First-principles data

FeNi6 [R-3], (10-11) surface, 4.1 Å film by HLE17 (remark: doubtful) -> spin polarisation near the Fermi level -78.79 %